{"formula": "N_O with added F near the a-Al2O3/a-InGaZnO4 interface", "case": "at a depth of 0.2 Å in amorphous InGaZnO4 from interface 1", "xc": "HISS", "remark": "one site in one model; the glass itself may hold the carrier; includes a wider rearrangement of the stack; its depth differs with its charge; the same calculation in HSE06 missed its lab check", "Fermi level above the amorphous InGaZnO4 VBM at which charge states +4 and +1 have equal formation energy [eV]": 3.04}